Calculated properties

- HfS3 [Cmcm], +1% isotropic strain within the (010) plane: HSE06+D3 volume 21.3 Å³ per atom
- TiHfSr2O6 [I4/m], +1.5% shear deformation between [001] and [110]: PBEsol (remark: doubtful) mean electron effective mass 0.76 electron masses
- CaBa2Sb2 [P-3m1]: PBEsol formation energy -0.97 eV per atom
- AlCd2Cu5 [I4/mmm]: r2SCAN density 8.511 g/cm³, mean distance to the nearest neighbour 2.559 Å, lattice constant a 4.155 Å, lattice constant c 12.88 Å, mean distance from the Cd site to its 12 nearest neighbours 2.828 Å
- Cd3HgS4 [Amm2], +0.75% biaxial strain in the (010) plane: PBEsol onset of strong absorption (10 per μm) 2.263 eV, reflectance at 589 nm 22.68 %, refractive index at 589 nm 2.759, extinction coefficient at 589 nm 0.379, refractive index at 193 nm 2.359, extinction coefficient at 193 nm 1.579
- C8H12S4 [P-1]: LDA (remark: doubtful) mean electron effective mass 2.68 electron masses
- ZnCdLa2P2O2 [P-4m2]: HSE06 calculated band gap 1.84 eV
- V2HgZnO7 [C2/m], C2 configuration, 67% heteroatomic pairs: PBEsol onset of strong absorption (10 per μm) 2.408 eV, reflectance at 589 nm 24.34 %, refractive index at 589 nm 2.925, extinction coefficient at 589 nm 0.237, refractive index at 193 nm 1.628, extinction coefficient at 193 nm 1.487
- tetragonal PbCsBr3, -3% strain applied along the [001] axis: HSE06 (remark: doubtful: the result may have an error that comes from the set-up or the analysis) mean electron effective mass 0.25 electron masses
- Bi2Sb2STe5 [P2/m], +1.5% isotropic strain within the (001) plane: B1WC calculated band gap 0.51 eV
- Cu2Pd4YSi [R-3m], -0.75% isotropic strain within the (0001) plane: HSE06 calculated band gap 0.00 eV
- NpSn3 [Pm-3m], +3% biaxial strain in the (001) plane: r2SCAN net magnetic moment 0.00 μB per atom
- Fe9PdPt2 [P4/mmm]: EAM (force field) volume 12.2 Å³ per atom
- AlMn3Te6 [Pm], under an applied pressure of 1.5 GPa: PBEsol+DMFT calculated band gap 0.00 eV
- Sn4GeSSe9 [Cm]: AK13 mean electron effective mass 0.67 electron masses
- SnHgS [P2_1/m]: optB86b-vdW calculated band gap 0.00 eV